At the HSE12s level, TaW5 (space group C2/m) shows a calculated band gap of 0.00 eV.

According to EV93, the (10-11) surface of MgZrO3 (space group R-3) (8.8 Å film) has a valence band maximum below the vacuum level of 5.85 eV.

At the DFT (PBEsol) level, a (001) slab of Zr4N5 (space group C2/m) (d_slab = 20.4 Å) shows a work function φ of 3.70 eV.

At the LAK level, half-Heusler ZrPdGe (remark: doubtful: it includes the strain energy of another functional's geometry) shows an enthalpy of formation of -0.71 eV/atom.

According to BEEF-vdW, a (010) slab of YRuSi (space group Pnma) (d_slab = 4.3 Å) (remark: doubtful: it includes the strain energy of another functional's geometry) has a surface energy σ of 1.66 J/m^2.

At the AM05 level, the (010) surface of ScAgF4 (space group P21/c) (12.9 Å film) shows a valence band maximum below the vacuum level of 6.18 eV.

According to DFT (PBEsol), the neutral V(Se) defect in PtBi2Se (space group R-3m) (supercell size: 28 atoms) has a D(E) averaged from about 0.4 eV below to about 0.4 eV above EF of 0.489 states/eV per atom.

According to optB86b-vdW, a (10-10) slab of MgZrSb2 (space group P-3m1) (d_slab = 14.1 Å) (remark: doubtful: it includes the strain energy of another functional's geometry) has a surface energy σ of 0.95 J/m^2.

At the DFT (PBEsol) level, the Hf(Lu) defect in LuCuO2 (space group R-3m) (1 out of 7) shows a substitution energy of 1.75 eV.

According to r2SCAN meta-GGA, a (010) slab of Ag2Se (space group Pnma) (d_slab = 4.8 Å) has a valence band maximum below the vacuum level of 5.79 eV.

At the r²SCAN+SOC level, the (100) surface of SrIrGe3 (space group I4mm) (8.9 Å film) shows a calculated band gap of 0.00 eV.

According to DFT (PBEsol), the Bi(S) defect in a sheet of GdSI (1 out of 12) has a largest local spin magnetic moment μ_spin of 6.943 μB.

According to PET-OMat-S (machine-learned potential), Ni2AuSn (space group I4/mmm) has a G_VRH of 35.12 GPa, a Young's modulus (Voigt–Reuss–Hill average) of 97.48 GPa, a C11 of 162.9 GPa, a C12 of 135.4 GPa, a C13 of 135.9 GPa and a C33 of 161.6 GPa.

According to DFT (PBEsol), a (110) slab of La2NiGa6 (space group Fm-3m) (d_slab = 9.4 Å) has a D(E) averaged from about 0.2 eV below to about 0.2 eV above EF of 0.465 states/eV per atom.

According to HISS, the (11-20) surface of PbSnPo2 (space group R-3m) (4.6 Å film) has a calculated band gap of 1.06 eV.

At the r2SCAN meta-GGA level, Sc2Pd2Ga (space group Immm) shows an a of 4.289 Å, a b lattice parameter of 5.473 Å, a c-axis lattice parameter of 7.701 Å, a calculated density of 6.842 g/cc, a mean NN distance of 2.636 Å and a shortest interatomic distance of 2.580 Å.

According to rVV10, the Zn(Nb) defect (site 1 of 2) in NbSe2 (space group P63/mmc) (1 out of 12) has a substitution energy of 2.36 eV.

According to HSEsol, a (11-20) thin film of SrGeF (about 8 Å thick, orientation given in the ordered crystal's axes, with silicon in place of the outermost germanium) has an electron affinity χ of 2.83 eV.

At the DFT (PBEsol) level, a (110) slab of BiGaSe3 (space group P21/m) (d_slab = 13.9 Å) shows a calculated band gap of 1.09 eV.

At the PBEsol+DMFT level, the Sb(Fe) defect in L21 FeCo2Ga (1 out of 8) shows a largest long-lived d-shell local moment in the paramagnetic state of 2.596 μB and a largest equal-time local magnetic moment of any d shell of 2.794 μB.

At the r2SCAN meta-GGA level, the neutral V(In) defect (site 1 of 7) in In7N2P2Sb3 (space group R3m) (42-atom supercell, referenced to the pure elements) shows an energy of formation of 0.22 eV.

At the r2SCAN meta-GGA level, hexagonal perovskite RbCoCl3 (space group P63/mmc) shows a magnetic moment per atom of 0.60 μB/atom.

According to DFT (PBEsol), BaAuZn2Si (space group I4mm) (remark: without LO-TO splitting) has an ω_max(Γ) of 263 1/cm.

According to r2SCAN meta-GGA, Pb substituting for As (next to 1 As, 2 Co and 1 Fe) in FeCoAs4 (space group P2/m) (1 in 16) (remark: doubtful: the average over energy may be far from the value at the Fermi level itself, and can even change the other way) has a D(E) averaged from about 0.4 eV below to about 0.4 eV above EF of 0.262 states/eV per atom.

At the r²SCAN+rVV10 level, a neutral Co vacancy in Ca3CoRhO6 (space group R-3c) (44-atom cell, from the pure elements) (remark: doubtful: it includes the strain energy of another functional's geometry) shows an energy of formation of 2.13 eV.

At the r2SCAN meta-GGA level, Rh4Cu (space group I4/m) shows an enthalpy of formation of 0.03 eV/atom.

At the rVV10 level, a 2D sheet of LaTlI (space group P-3m1) (1L) shows a valence band maximum below the vacuum level of 4.21 eV.

According to r2SCAN meta-GGA, Zn4SbPN6 (space group Cm) has a directionally averaged hole effective mass (harmonic mean) of 0.865 m_e.

At the r2SCAN meta-GGA level, InAlSe2 (space group R3m) shows a G_VRH of 28.37 GPa, a Young's modulus (Voigt–Reuss–Hill average) of 71.25 GPa, a C11 of 94.45 GPa, a C12 of 32.73 GPa, a C13 of 23.92 GPa and a C33 of 88.48 GPa.

According to r²SCAN+D3(BJ), the neutral V(Au) defect in YAuSi (space group P63mc) (24-atom supercell, referenced to the pure elements) has an energy of formation of 2.14 eV.

At the DFT (PBEsol) level, a (110) slab of WNi2Cu (space group P4/mmm) (d_slab = 3.8 Å) shows a surface energy σ of 2.65 J/m^2.

According to DFT (PBEsol), a (101) slab of Rh5Cu (space group P4/mmm) (d_slab = 10.4 Å) has a D(E) averaged from about 0.2 eV below to about 0.2 eV above EF of 1.443 states/eV per atom.